AuSbS3 (C2/m)
functional: r2SCAN+rVV10
ρ: 5.76 g/cc
energy relative to the most stable decomposition products: 85 meV per atom
cohesive energy per atom: 3.28 eV/atom
density of states at the Fermi level: 0.08 per eV per atom

Sr3MoTe5 (P-1, triclinic)
functional: r2SCAN
ρ: 5.32 g/cc
energy relative to the most stable decomposition products: 54 meV per atom
cohesive energy per atom: 3.89 eV/atom
density of states at the Fermi level: 0.07 per eV per atom

Co2Pd5PbSeS (I4mm, tetragonal)
functional: r2SCAN
ρ: 10.32 g/cc
energy relative to the most stable decomposition products: 154 meV per atom
cohesive energy per atom: 3.98 eV/atom
density of states at the Fermi level: 0.41 per eV per atom

GaNbTe3 (Cmc2_1, orthorhombic)
functional: r2SCAN+rVV10
ρ: 6.43 g/cc
energy relative to the most stable decomposition products: 24 meV per atom
cohesive energy per atom: 3.94 eV/atom